Simulation summary

According to r2SCAN with spin-orbit coupling, CdAl2GeAs4 (I-42m) has a r2SCAN k-linear spin-splitting coefficient at the CBM of 0.05 eV Å, a Rashba contribution to the spin texture at the conduction band edge (r2SCAN) of 0.00 % and a ΔE_valley (VBM, r2SCAN) of 0.000 meV.
At the r2SCAN with spin-orbit coupling level, MgZn2Te3 (I-4m2) shows a r2SCAN k-linear spin-splitting coefficient at the CBM of 0.06 eV Å, a Rashba contribution to the spin texture at the conduction band edge (r2SCAN) of 0.00 %, a uniaxial spin fraction at the CB edge (r2SCAN) of 50 %, an overall uniaxial spin fraction at the conduction band minimum in r²SCAN of 50 % and a ΔE_valley (VBM, r2SCAN) of 0.000 meV.